| formula | case | method | result |
|---|---|---|---|
| TS3 of F⁻ attack on the Ge-Si bond of the GeH2(SiH3)-SiH3 cluster model of SiGe in aqueous solution | 6 further explicit waters, etchant at 1 mol/L, direct path with no adduct; at this point: H transfer | B3LYP-D4/C-PCM | Ge-Si distance (bond to the leaving group) 4.150 Å; magnitude of the imaginary frequency 988 cm-1 |
| transition state of HF2⁻-mediated Ge-Si bond scission in GeH2(SiH3)-SiH3 (a SiGe cluster model) in aqueous solution | no further explicit waters, etchant at 1 mol/L, direct path with no adduct; at this point: 2 Ge-F bonds form, Ge-Si breaks and H transfer | B3LYP-D4/C-PCM | Ge-Si distance (bond to the leaving group) 3.526 Å; magnitude of the imaginary frequency 293 cm-1; Ge-F distance (forming bond) 1.835 Å; angle between the forming bond and the bond to the leaving group 159 degrees |
| second transition state in the aqueous oxidation of the Ge-Si bond of Ge(SiH3)2(OH)-SiH3 (a cluster model of SiGe) by H2O2 with NH3 | 3 further explicit waters, etchant at 1 mol/L, its parts already together, multistep oxidation; at this point: Ge-O forms, Ge-Si breaks and O-O breaks | B3LYP-D4/C-PCM | Ge-Si distance (bond to the leaving group) 2.683 Å; magnitude of the imaginary frequency 177 cm-1; Ge-O distance (forming bond) 2.738 Å; angle between the forming bond and the bond to the leaving group 37 degrees |
| second transition state in the aqueous oxidation of the Ge-Si bond of GeH(SiH3)2-SiH3 (a cluster model of SiGe) by H2O2 with F⁻ | 3 further explicit waters, etchant at 1 mol/L, its parts already together, multistep oxidation; at this point: Ge-O forms, Si-O forms, Ge-Si breaks, O-O breaks and H transfer | B3LYP-D4/C-PCM | Ge-Si distance (bond to the leaving group) 3.377 Å; magnitude of the imaginary frequency 506 cm-1; Ge-O distance (forming bond) 2.603 Å; angle between the forming bond and the bond to the leaving group 74 degrees |
| second intermediate in the aqueous oxidation of the Ge-Si bond of GeH(OH)2-SiH3 (a cluster model of SiGe) by H2O2 with HF | 3 further explicit waters, etchant at 1 mol/L, its parts already together, multistep oxidation; at this point: with the bond broken and nothing in its place | B3LYP-D4/C-PCM | Ge-Si distance (bond to the leaving group) 5.962 Å |
| TS2 of ClO⁻-mediated oxidation of the Ge-Si bond in the Ge(SiH3)3-SiH3 cluster (SiGe model) in aqueous solution | 3 further explicit waters, etchant at 1 mol/L, multistep oxidation; at this point: Ge-O forms, Ge-Si breaks and O-Cl breaks | B3LYP-D4/C-PCM | Ge-Si distance (bond to the leaving group) 2.485 Å; magnitude of the imaginary frequency 181 cm-1; Ge-O distance (forming bond) 2.717 Å; angle between the forming bond and the bond to the leaving group 41 degrees |
| 2nd TS for Ge-Si cleavage with HF2⁻(aq) as the etching species and the Ge(SiH3)(OH)F-SiH3 cluster standing in for SiGe | 3 further explicit waters, etchant at 1 mol/L, associative path; at this point: Ge-Si breaks | B3LYP-D4/C-PCM | Ge-Si distance (bond to the leaving group) 3.502 Å; magnitude of the imaginary frequency 86 cm-1 |